DFT results

Q: What does DFT-PBEsol give for Cd4S2SeTe (Cm, No. 8)?
A: The electron effective mass is 0.07 m0.